| Crystal | Symmetry | Theory | Mean electron effective mass [electron masses] |
|---|---|---|---|
| CaMg2Al2Se6 | No. 1 | BLYP | 0.32 |
| Li3Hg2In3Te8 | No. 81 | LDA | 0.10 |
| Cd3Be2Se2Te3 | No. 160 | r2SCAN | 0.16 |
| ordered MgS0.25Te0.75 | No. 8 | r2SCAN | 0.25 |